hydrogenated amorphous silicon carbide (SiC:H) with 42% H (modelled as Si40C44H60), reaction Si-H + CH3OH → Si-OCH3 + H2 of one molecule with one Si-H bond, lowest found in a search over such bonds by rev-vdW-DF2 on r2SCAN+rVV10 geometries (remark: barely checked against measurements; the glass is a bond-switching model; probably about 0.2 eV too low, to judge by coupled cluster on molecules) => barrier height ΔE‡ relative to the infinitely separated molecule and glass 1.11 eV
non-crystalline In–Ga–Zn oxide with [In]:[Ga]:[Zn] = 1:4:1, O atom (bonded to 3 Ga; 2.52 Å from the defect) at an O vacancy holding one H (charge -1; as H on metal; the missing O was bonded to 1 In, 1 Ga and 1 Zn; nearest metals Zn at 2.2 Å, Ga at 2.2 Å, In at 2.5 Å, Ga at 2.8 Å and Zn at 3.1 Å) by HSE06 on r2SCAN geometries (remark: such values missed their lab check; a learned potential made the glass; it may ionize in a larger cell; metals trap two of the electrons, and in HSE06 such forms are almost never as stable as charge +1) => C_Q (e²qQ/h) of ¹⁷O 4.77 MHz
gaseous NiCl2(OH2), name: aquadichloronickel by binary-encounter-Bethe (BEB) theory on Hartree-Fock orbitals with an ωB97M-V threshold (remark: not checked against measurements) => σ_ion (total, electron impact, 12 eV) 0.106 Å²
hexagonal zinc oxide (space group P63mc, #186), wurtzite, uniaxial strain perpendicular to the (11-20) plane, in-plane lattice parameters fixed by RPBE (remark: not checked against measurements; in r2SCAN an instability sets in before the peak) => σ_ideal (uniaxial strain, first true-stress peak) 19.8 GPa, engineering strain corresponding to the ideal tensile strength 21 %
outward diffusion of N at the stepped Rh(211) surface, 1.4 N atoms/nm², from its most stable site up to 2.15 Å deep to that on the surface by RPBE on rescaled rev-vdW-DF2 geometries (remark: the same calculation in rev-vdW-DF2 missed its lab check) => zero-point-exclusive overall barrier height 0.20 eV
tetragonal tantalum phosphide (space group I41md, #109), freestanding 1.14 nm thick membrane with (001) surface orientation, made, 8 atomic layers thick, inequivalent surfaces, Ta-terminated top covered by an ordered hydrogen overlayer at 9 atoms nm⁻², T = 300 K, current ∥ the less conductive in-plane ⟨100⟩ axis by r²SCAN (remark: not checked against measurements) => width-normalised Sharvin conductance G_Sh/W 4.32 G₀/nm, ballistic conductance normalised to cross-sectional area 0.294 ×10¹⁵ S/m², bulk-normalized ballistic conductance per area 5.75, σ/σ_bulk in the constant relaxation time approximation with τ = τ_bulk 3.17
clean InSb(110), reaction CBr4(g) → CBr3* + Br* (dissociative adsorption; CBr3 goes to the Sb atom and Br to the In atom) at two bonded surface atoms (bare In and bare Sb), 1.80 nm² cell by RPBE//r2SCAN+rVV10 (remark: r2SCAN+rVV10 missed its lab check on barriers; its electronic state is in doubt) => E_a (relative to an intermediate) 0.56 eV, E_TS − E(separated reactants) 0.58 eV, reverse activation barrier, largest minimum-to-saddle rise 1.60 eV
(01-12) GaF3 with one additional GaF3 unit, reaction Ga(OCH3)* + 2 F* → GaF2(OCH3)(g) at the added Ga atom (originally bonded to 6 F), simulation cell with a 2.01 nm² cross-section parallel to the surface by HSE06-D3(BJ)//r2SCAN+rVV10 (remark: not checked against measurements; a state may be metastable) => E_des of the etch product 3.11 eV
bare In0.5Ga0.5As(110), etch step (*As)2(*Br)2InBr → the surface without it + InBr3(g) (InBr3 leaving; once the site has reacted with 3 Br2), 1.46 nm² cell by HSE06-D3(BJ)//r2SCAN+rVV10 (remark: not checked against measurements; the alloy is an ordered stand-in; the products lie above the transition state; the saddle covers only part of the step) => reaction barrier 0.77 eV, overall activation energy with desorption included, taken as the largest climb from any state to a later one 1.88 eV
wurtzite AlN (space group P63mc), C on N's site next to Hf on Al's site, in its lowest form at each charge by r²SCAN (remark: not checked against measurements) => ΔV_rel (q = +1, E_F = E_V) 10.9 Å^3, trace of the relaxation volume tensor for q = +1, E_F at the CBM 17.6 Å^3, formation energy shift per percent of tensile biaxial (001) strain, q = +1, at E_F = E_V -231 meV/%, first derivative of the defect formation energy with respect to tensile strain, [100] uniaxial stress, q = +1, Fermi level pinned at the top of the valence band -82 meV/%
ferroelectric o-phase (Pca21) HfO2 (111) layer between two grounded Ru (0001) contacts, 6 cation planes thick, hcp Ru strained to fit the film, abrupt single-domain model, polarization counted from cubic fluorite, with 1/2 O removed for each outermost cation at its top interface, polarized toward the top interface by RPBE on r2SCAN+rVV10 geometries (remark: not checked against measurements; includes any change in the interface's reconstruction) => uncorrected ΔE_red (stoichiometric → reduced interface, vs. O2 at 0 K) 3.10 eV per O removed
IrCl(CO)3 adsorbed on Si-terminated IrSi(011) (axes b < a < c) precovered with 7.6 CH3 per nm², 1.57 nm² of surface per periodic cell by rev-vdW-DF2 (remark: an adsorbed state may be short-lived) => longest Ir-C bond length in the adsorbate 1.93 Å, longest C-O bond length in the adsorbate 1.16 Å, Ir–Cl bond length in the adsorbate 2.34 Å
gaseous Se(NEt2)(OH), name: (diethylamido)(hydroxo)selenium by binary-encounter-Bethe (BEB) theory on G0W0 levels//ωB97X-D3(BJ) (remark: this method missed its lab check) => maximum total electron ionization cross section σ_max 20.5 Å²
hydroxylated m-HfO2(-111) with terminal and bridging OH coverages of 2.3 and 2.3 nm⁻², Si atom (in C2H6ClSi; bonded to 2 C and Cl, and to O of the surface) of reacted SiMe2Cl2 (split into C2H6ClSi (on Hf and O) and Cl (on Hf)), coverage = 0.76/nm2 by r2SCAN+rVV10 (remark: other products may be lower) => shortest Si–C bond 1.84 Å, longest Si–C bond length 1.86 Å, bond length d(Si-Cl) 2.15 Å, distance from adsorbate Si to the bonded surface O atom 1.61 Å, z coordinate relative to the highest non-hydrogen atom of the slab without adsorbate 1.5 Å
cubic tungsten mononitride (space group Pm-3m, #221), Br_i migration, lowest-energy state has Br occupying a N site with that N displaced, partial pressures of HBr and H2 both 1 bar, assuming dilute solution and no compound by RPBE + harmonic transition-state theory on rescaled r2SCAN geometries and vibrations (remark: not checked against measurements; the lowest interstitial has a host atom off its site, which may take a high barrier to reach; in the undisturbed crystal it would dissolve less, bind to vacancies much more strongly and perhaps move faster; the small cell strains the interstitial, raising its energy; one saddle of the network is mostly a move of host atoms, with an assumed prefactor; a lower path may have been missed) => log₁₀[Φ/(atoms m⁻¹ s⁻¹)] at 100 °C -128.4, log₁₀[Φ/(atoms m⁻¹ s⁻¹)] at 400 °C -64.0, log₁₀[Φ/(atoms m⁻¹ s⁻¹)] at 800 °C -34.0
(111) face of bare nickel, ordered monolayer of the carboxylic acid C12H25NO2 (R-COOH → RCOO* + ½ H2, R = 11-aminoundecyl), molecular coverage 3.85 nm⁻², 1 per periodic cell by rev-vdW-DF2 (remark: not checked against measurements; uncertain by about 0.2 μB) => change in spin moment of the ferromagnetic slab upon adsorption 0.1 μB per molecule
(101)-oriented α-cristobalite SiO2 with a single-silanol surface concentration of 4.9 × 10¹⁴ cm⁻², N atom (in C5H15N2O3Sn; bonded to 2 C and Sn; accepting an H bond from O; one of 2 alike) of the adsorbed product of the step O-SnMe(NMe2)2* + O3 → O-Sn(NMe2)2(OOOMe)* (earlier: SnMe(NMe2)3 binds at O-H and loses NMe2 as HNMe2), coverage = 0.61/nm2 by PBEsol ΔSCF on r2SCAN+rVV10 geometries (remark: not checked against measurements; the product may have lower forms) => core-level N 1s binding-energy shift (relative to N bonded to 2 C and Sn in gaseous SnMe(NMe2)3) 1.30 eV
non-crystalline GeO2, one HF molecule, at one cell's bottleneck, in a ring of 9 Ge and 9 O atoms, centred 2.43 Å from the nearest atom of the undisturbed glass, closest contact H to O 1.75 Å by transition-state theory on r2SCAN+rVV10 (remark: not checked against measurements; a learned potential made the glass; may hold only below about 10^1 Pa; uncertain by an order of magnitude or more; a real film may be far more permeable) => log10 of that cell's dilute-gas permeability in mol/(m s Pa) at 25 °C -12.5
ligand-exchange pathway from RhCl(CO)2 + Ga(CH3)3 to Rh(CH3)(CO)2 + Ga(CH3)2Cl in the gas phase by PW6B95-D3(BJ)//ωB97X-D3(BJ) (remark: not checked against measurements) => Δ_rH(298 K) -12.1 kJ mol⁻¹
a-Al2O3/a-Si3N4 interface with a nearby nitrogen vacancy, within a-Si3N4, 4.1 Å beyond interface 2, first shell of 2 Si by TASK (remark: one site in one model; shallow levels aren't counted) => stable charge state at the VBM of amorphous Si3N4 1 e, charge state of lowest formation energy at the conduction band minimum of amorphous Si3N4 -1 e
amorphous In-Ga-Zn oxide (In:Ga:Zn = 3:1:1), O atom (bonded to 3 In and 1 Ga; 3.98 Å from the defect) at interstitial H (charge +1; as a hydroxyl; nearest metals Zn at 2.4 Å, Zn at 2.4 Å, In at 2.7 Å, In at 2.9 Å and Ga at 3.0 Å) by LAK on r2SCAN geometries (remark: such values missed their lab check; a learned potential made the glass) => C_Q (e²qQ/h) of ¹⁷O -1.70 MHz
clean InP(110) surface, surface In atom (bonded to 3 P, and to C of the adsorbate; level with the adsorbate-free surface's top heavy atom) beside the adsorbed product of the step AlMe3 → AlMe2* + Me*, coverage = 0.68/nm2 by r2SCAN+rVV10 (remark: the product may have lower forms) => shortest In–P bond 2.60 Å, longest In–P bond length 2.72 Å, In–C(ads) bond length 2.17 Å
substitutional H at a lattice site 4.0 Å below the stepped Mo(321) surface, H at the side of the vacancy, vacancy formation included by r2SCAN+rVV10 on rescaled rev-vdW-DF2 geometries (remark: the same calculation in rev-vdW-DF2 missed its lab check on pure metals) => energy to substitute H for Mo, with H from ½ H2(g) and Mo returned to Mo(s) 2.70 eV
SiH3CH3 adsorbed on Si-terminated PtSi(011) (axes b < a < c) precovered with 6.3 Cl per nm², 1.58 nm² cell by RPBE//rev-vdW-DF2 (remark: the same calculation in rev-vdW-DF2 missed its lab check on clean surfaces; the surface itself rearranges) => adsorption energy E_ads (negative = bound) 0.22 eV, change in adsorption energy relative to the clean surface (positive = weaker binding) 0.05 eV
4H-silicon carbide (space group P63mc, #186), C-site Cr (Cr_C), polytype 4H, cubic-like (k) C position, uncharged, 2 unpaired e⁻, Cr displaced on relaxation to an interstitial-like position next to the vacated site, 1E20 defects/cm3 by HSE06 (partly with r2SCAN force constants) + T-matrix and Boltzmann transport (remark: the same calculation in r2SCAN missed its lab check; leaves out scattering by the defect's spin or reorientation; from a small supercell, whose images affect the defect strongly) => mean phonon scattering rate at 2 THz due solely to defect-induced IFC changes 0.52 ns⁻¹, mean phonon scattering rate at 3 THz due solely to defect-induced IFC changes 3.2 ns⁻¹, mean phonon scattering rate at 4 THz due solely to defect-induced IFC changes 14 ns⁻¹, mean phonon scattering rate at 6 THz due solely to defect-induced IFC changes 190 ns⁻¹, mean phonon scattering rate at 8 THz due solely to defect-induced IFC changes 190 ns⁻¹, mean phonon scattering rate at 12 THz due solely to defect-induced IFC changes 170 ns⁻¹
solid Ga2(CH2SiMe3)4(OSiMe3)2 (CH2SiMe3 has SMILES C[Si](C)(C)[CH2-]), P-1 molecular solid, 2 f.u. in each primitive cell, hypothetical packing borrowed from the analogous indium compound by rev-vdW-DF2 => average Ga–O bond length 1.996 Å, average Ga–C bond length 1.980 Å, shortest nonbonded H...H distance between molecules 2.13 Å, closest intermolecular C···H contact 2.84 Å, closest intermolecular Si···H contact 3.36 Å
ligand exchange Ti(N(CH3)2)4 + SiH2Cl2 → TiH(N(CH3)2)3 + SiHCl2N(CH3)2 in the gas phase by r2SCAN-D4//ωB97X-D3(BJ) (remark: not checked against measurements) => 298 K enthalpy of the transition structure for elementary step 1 of 2 on the singlet PES relative to infinitely separated reactants -5.9 kJ mol⁻¹
underdense amorphous InGaZnO4 of density 5.24 g/cm³, In atom (bonded to 5 O; to 6 O without the defect; 2.57 Å from the defect) at an O vacancy (charge +2; the missing O was bonded to 1 In and 2 Ga; nearest metals Ga at 2.0 Å, In at 2.6 Å, Zn at 2.8 Å, Ga at 2.8 Å and Ga at 3.2 Å) by r²SCAN (remark: not checked against measurements; a learned potential made the glass; includes a lasting rearrangement of the glass; without the cell's charged background, about 0.2 eV higher per unit of positive charge; with the core hole its sign may differ) => initial-state ΔBE(In 1s) vs. the In mean in the defect-free film -0.03 eV, In 1s BE shift (initial state only, same atom, defective minus pristine) 0.19 eV
clean Si(001)-2×1, neutral S atom on Si's site, 2.36 nm² cell by HSE06-D3(BJ)//r2SCAN+rVV10 (remark: r2SCAN+rVV10 missed its lab check; its electronic state is in doubt; the dopant has lost some of that site's bonds; the reference's carrier lies at the surface, so it depends on that one's depth) => E_seg(9→6), negative = favourable -0.24 eV
clean (001)-oriented C54 TiSi2 surface, C atom (bonded to H, C and 2 Co, and to Ti of the surface) of intact adsorbed dicobalt hexacarbonyl tert-butylacetylene, coverage = 0.64/nm2 by r2SCAN ΔSCF on r2SCAN+rVV10 geometries (remark: its lab check passed, but had no case like this; the thin slab distorts; the surface is metastable, as it has a lower form; partly dissociated, with a bond stretched by over 18%) => C 1s binding energy (referenced to the Fermi level, calibrated to one measured line) 283.51 eV
HfN (space group Fm-3m), free-standing 0.62 nm diameter [100] nanowire, 12 atoms per repeat, as Hf6N6 by r²SCAN => N_broken/N_bulk for bonds no longer than 2.7 Å in the ideal cut 28 %, proportion of under-coordinated atoms in the unrelaxed, as-cut geometry 100 %
Ta4N5 (space group I4/m), Sn on Ta's site, rich limits set by the pure elements or spontaneous vacancies, ignoring other compounds by PBEsol on r2SCAN geometries (remark: not checked against measurements) => solution energy of Sn under Ta-rich conditions, relative to bulk Sn 5.43 eV, solution energy of Sn under N-rich conditions, relative to bulk Sn 2.60 eV